| compound | space group | functional | result |
|---|---|---|---|
| BiInOS2 | No. 129 | MACE-MPA-0+D3(BJ) (machine-learned potential) | elastic constant C44 4.27 GPa; Voigt-Reuss-Hill Poisson ratio ν_VRH 0.390 |
| Cs2AgAuSe2 | P-6m2 | WC | elastic constant C44 15.13 GPa; Voigt-Reuss-Hill Poisson ratio ν_VRH 0.286; polycrystalline longitudinal sound velocity 2.984 km/s; polycrystalline shear wave velocity 1.634 km/s; ΘD (elastic) 171.8 K |
| Ba2CaS3 | P-3m1 | SevenNet-0 (machine-learned potential) | elastic constant C44 29.61 GPa; Voigt-Reuss-Hill Poisson ratio ν_VRH 0.283; polycrystalline longitudinal sound velocity 4.431 km/s; polycrystalline shear wave velocity 2.437 km/s; ΘD (elastic) 260.7 K |
| SrRu2O6 | P-31m | r²SCAN | elastic constant C44 39.66 GPa; Voigt-Reuss-Hill Poisson ratio ν_VRH 0.332; polycrystalline longitudinal sound velocity 5.478 km/s; polycrystalline shear wave velocity 2.750 km/s; ΘD (elastic) 384.3 K |